First-principles data

crystal & system & method & remark & minimum O-Ru distance [Å] & Bader charge q$_B$ of the O impurity [e] & Voronoi cell volume of the O solute [Å³] \\
\hline
O interstitial at the asymmetric 77° (9 $\bar{5}$ $\bar{4}$ $\bar{3}$)/($\bar{3}$ 8 $\bar{5}$ $\bar{7}$) grain boundary in hcp Ru & MLFF-screened site, rank 98 out of 116 counting from the most stable, areal solute concentration 1.09 atoms/nm² & r2SCAN & may depend on the cell's size & 1.89 & -0.98 & 9.9 \\